First-principles data

| compound | space group | functional | result |
|---|---|---|---|
| KSrCrO4 | Pnma | r2SCAN+U | potassium 3p occupation number per atom 6.0; centroid of the occupied K 3p PDOS (E_VBM = 0) -13.83 eV; chromium 3d occupation number per atom 4.0; centroid of the occupied Cr 3d PDOS (E_VBM = 0) -5.24 eV; oxygen 2p occupation number per atom 4.9; centroid of the occupied O 2p PDOS (E_VBM = 0) -4.17 eV |
| B2GeLa3Rh9 | P-3m1 | DFT-r2SCAN | lanthanum 5d occupation number per atom 2.0; normalized first moment of the occupied La 5d projected density of states about EF -2.51 eV; lanthanum 4f occupation number per atom 0.2; normalized first moment of the occupied La 4f projected density of states about EF -1.82 eV; rhodium 4d occupation number per atom 8.3; normalized first moment of the occupied Rh 4d projected density of states about EF -2.23 eV |
| CrLi4O12SbW2 | P1 | r2SCAN+U | antimony 5p occupation number per atom 1.0; centroid of the occupied Sb 5p PDOS (E_VBM = 0) -6.30 eV; oxygen 2p occupation number per atom 5.0; centroid of the occupied O 2p PDOS (E_VBM = 0) -3.42 eV |
| F6InRu | R-3 | DFT-r2SCAN | fluorine 2p occupation number per atom 5.5; centroid of the occupied F 2p PDOS (E_VBM = 0) -5.39 eV |
| C4H6N7NaO2 | P21/c | r2SCAN+rVV10 | carbon 2p occupation number per atom 2.4; centroid of the occupied C 2p PDOS (E_VBM = 0) -5.66 eV; oxygen 2p occupation number per atom 4.9; centroid of the occupied O 2p PDOS (E_VBM = 0) -3.43 eV; nitrogen 2p occupation number per atom 3.3; centroid of the occupied N 2p PDOS (E_VBM = 0) -3.84 eV |
| Bi3Pd12Te | P4/mmm | DFT-r2SCAN | tellurium 5s occupation number per atom 1.8; normalized first moment of the occupied Te 5s projected density of states about EF -12.25 eV; tellurium 5p occupation number per atom 4.0; normalized first moment of the occupied Te 5p projected density of states about EF -4.72 eV |
| O5PVZn | C2/c | r2SCAN+U | oxygen 2p occupation number per atom 5.1; centroid of the occupied O 2p PDOS (E_VBM = 0) -4.91 eV |
| H5K3Ni | P4/mbm | DFT-r2SCAN | potassium 3p occupation number per atom 6.0; centroid of the occupied K 3p PDOS (E_VBM = 0) -13.99 eV; nickel 3d occupation number per atom 8.9; centroid of the occupied Ni 3d PDOS (E_VBM = 0) -0.69 eV; hydrogen 1s occupation number per atom 1.4; centroid of the occupied H 1s PDOS (E_VBM = 0) -2.70 eV |
| ordered ScIn0.2Al0.8 | P4/mmm | DFT-r2SCAN | scandium 3d occupation number per atom 2.0; normalized first moment of the occupied Sc 3d projected density of states about EF -1.88 eV; indium 5s occupation number per atom 1.2; normalized first moment of the occupied In 5s projected density of states about EF -6.23 eV; indium 5p occupation number per atom 2.4; normalized first moment of the occupied In 5p projected density of states about EF -2.82 eV |
| AuMg2Pt | P4/mmm | DFT-r2SCAN | platinum 5d occupation number per atom 9.4; normalized first moment of the occupied Pt 5d projected density of states about EF -3.20 eV; gold 5d occupation number per atom 9.8; normalized first moment of the occupied Au 5d projected density of states about EF -5.29 eV |
| Ba2Cu3Pd | Fmmm | DFT-r2SCAN | barium 5p occupation number per atom 6.0; normalized first moment of the occupied Ba 5p projected density of states about EF -13.67 eV; palladium 4d occupation number per atom 9.7; normalized first moment of the occupied Pd 4d projected density of states about EF -2.64 eV; copper 3d occupation number per atom 9.9; normalized first moment of the occupied Cu 3d projected density of states about EF -2.69 eV |
| AgCaGe2O6 | C2/c | DFT-r2SCAN | silver 4d occupation number per atom 9.4; centroid of the occupied Ag 4d PDOS (E_VBM = 0) -2.74 eV; germanium 4s occupation number per atom 0.5; centroid of the occupied Ge 4s PDOS (E_VBM = 0) -7.50 eV; germanium 4p occupation number per atom 1.0; centroid of the occupied Ge 4p PDOS (E_VBM = 0) -4.32 eV |